DFT results

tetragonal P4mm PbTiO3 (001) grown on a SrO-terminated SrRuO3(001) bottom electrode and capped with a Pt(001) top electrode, in short circuit (17 cation planes thick, ending in TiO2, cubic perovskite SrRuO3 and fcc Pt strained to fit the film, abrupt single-domain model, polarized away from the top interface, at the interface that the polarization points toward) was studied in r²SCAN+rVV10 (remark: not checked against measurements), where its d(outermost film cations–first electrode plane) equals 1.94 Å, its interface-plane rumpling on the electrode side equals 0.28 Å, its areal Bader charge density of the nearer half of the electrode equals -0.13 e/nm², its avg. Bader charge, outermost film O equals -1.29 e and its maximum O–cation rumpling at the film's termination (positive for O outward) equals -0.19 Å. (111)-oriented polar orthorhombic Hf0.5Zr0.5O2 (space group Pca2_1) between short-circuited (0001)-oriented ruthenium electrodes (6 cation planes thick, ordered alloy, hcp Ru strained to fit the film, abrupt single-domain model, polarization counted from cubic fluorite, with V in place of all the outermost cations and 1/2 O added for each outermost cation at its top interface, polarized away from the top interface, at the interface that the polarization points away from) was studied in r²SCAN+rVV10 (remark: not checked against measurements; the film reconstructed here), where its d(outermost film cations–first electrode plane) equals 3.31 Å, its interface-plane rumpling on the electrode side equals 0.08 Å, its areal Bader charge density of the nearer half of the electrode equals 3.83 e/nm², its avg. Bader charge, outermost film O equals -0.92 e and its maximum O–cation rumpling at the film's termination (positive for O outward) equals 1.48 Å.